DFT results

A neutral S vacancy (site 3 of 3) in S3 Se1 Te1 Zn5 (No. 8) (periodic cell with 30 atoms) was studied in PBE, where its mean outward shift of the defect site's first shell of neighbours equals -0.198 Å and its largest shift of a host atom equals 0.830 Å.
Neutral antisite Bi on the Sb sublattice (next to 6 Te) in Bi2 Sb2 Se1 Te5 (No. 8) (relative to the pure elements, supercell of 30 atoms) was studied in PET-OMat-S+D3(BJ) (machine-learned potential), where its formation energy equals -0.2 eV.
Within AM05, a copper(110) slab (No. 225) (7.6-Å-thick slab) (remark: doubtful: it includes the strain energy of another functional's geometry) is found to have a surface energy of 1.9 J/m2. In the lab, Cu (Fm-3m) shows a mean surface energy of 1.78 J/m².
Within MACE-MPA-0 (machine-learned potential), Hf1 Nb2 O8 Ti1 (No. 47) is found to have a shear modulus (Hill average) of 77.50 GPa and a Young's modulus (Hill average) of 206.8 GPa.
Cd2 Se1 Te1 (No. 115) was studied in PBE0@PBE, where its calculated band gap equals 1.9 eV.
a Ga1 In1 Te2(11$\bar{2}$0) slab (No. 166) (4.2-Å-thick slab) was studied in r2SCAN, where its calculated band gap equals 0.6 eV.
Within HSE03, a Mn atom occupying a Zn lattice site in zinc gallium oxide (No. 141) (site fraction 1/4) is found to have a calculated gap between filled and empty levels of 2.615 eV, a net spin moment of the cell of 5 μB and a largest spin moment on one atom of 4.507 μB.
Within HSE06, a neutral In vacancy in InAlPSb (R3m) (28-atom cell) (remark: doubtful: the step to a band edge, which was taken from another method's bands, may not hold here) is found to have a calculated widest gap near the Fermi level of 0.920 eV and a calculated gap between filled and empty levels of 0.000 eV.
Within optB88-vdW, an orthorhombic platinum monosilicide(100) slab (No. 62) (11.1-Å-thick slab) is found to have a density of states within about 0.2 eV of the Fermi level of 0.286 states/eV per atom.
A neutral In vacancy in In4 N3 P1 (No. 215) (periodic cell with 32 atoms) was studied in PBEsol, where its net spin moment of the cell equals 2.926 μB and its largest spin moment on one atom equals 0.591 μB.
Within SCAN, Ni3 Pb2 S2 (No. 166) is found to have a calculated gap between filled and empty levels of 0.000 eV.
Within PET-MAD-S 1.6 (machine-learned potential), a trigonal tellurium(10$\bar{1}$1) slab (No. 154) (8.4-Å-thick slab) is found to have a surface energy of 0.3 J/m2.
an Al4 Cu1 Ru1(100) slab (No. 97) (6.0-Å-thick slab) was studied in PET-OMAD-S (machine-learned potential), where its surface energy equals 1.8 J/m2.
Within PBE, neutral antisite Mg on the Mn sublattice in Mg3 Mn1 O4 (No. 12) (periodic cell with 32 atoms) is found to have a net spin moment of the cell of 5.001 μB and a largest spin moment on one atom of 4.378 μB.
Within PBEsol, a neutral Al-on-Ni antisite (12-fold site) in Ni2Al5 (P63/mmc) (28-atom cell) is found to have a density of states within about 0.4 eV of the Fermi level of 0.344 states/eV per atom.
Within PBE, an Ag atom occupying an Au lattice site (6-fold site) in Au7 Cs4 Sn2 (No. 166) (site fraction 1/14) (remark: doubtful: it includes the strain energy of another functional's geometry) is found to have a substitution energy of 0.3 eV.
a wurtzite magnesium monosulfide(10$\bar{1}$0) slab (3.5-Å-thick slab) was studied in LAK, where its electron affinity equals 2.5 eV.
a C2 K1 La1 O6(100) slab (No. 31) (10.2-Å-thick slab) was studied in PBEsol, where its surface energy equals 0.7 J/m2.
Within r2SCAN, a neutral F vacancy (site 1 of 2) in Li2TiF6 (P42/mnm) (36-atom cell, from the pure elements) (remark: doubtful: it includes the strain energy of another functional's geometry) is found to have a formation energy of 5.2 eV.
Within PBEsol, the (110) surface of Ti2GaAl (Pmmm) (9.3 Å film) is found to have a density of states within about 0.2 eV of the Fermi level of 1.124 states/eV per atom.
Neutral antisite S on the W sublattice in a sheet of tungsten(IV) sulfide (periodic cell with 36 atoms) was studied in PBEsol, where its ionization potential equals 5.3 eV.
Within PBE0, Ge5 Si10 Sn1 (No. 1) (remark: doubtful: it includes the strain energy of another functional's geometry) is found to have an energy of mixing from Sn3Si5 and Ge3Si5 in the Cm structure of 12.78 meV/atom.
Within LDA, a neutral Ta vacancy in Mo1 Se4 Ta1 (No. 187) (periodic cell with 24 atoms) is found to have a density of states within about 0.4 eV of the Fermi level of 0.282 states/eV per atom.
O6 Sn1 Sr2 Zr1 (No. 12) was studied in MACE-MPA-0+D3(BJ) (machine-learned potential), where its volume equals 14 Å³/atom.